According to RPBE ΔSCF on r²SCAN+rVV10 geometries, a surface Mo atom (bonded to 10 Mo, and to O of the adsorbate; 0.1 Å above the adsorbate-free surface's top heavy atom; one of 2 alike) beside intact adsorbed EtOH on bare Mo(110) (coverage 0.89 per nm²) has a Mo 3d5/2 binding energy (referenced to the Fermi level, calibrated to one measured line) of 227.78 eV and a Mo 3d5/2 core-level shift with respect to the substrate line of -0.12 eV.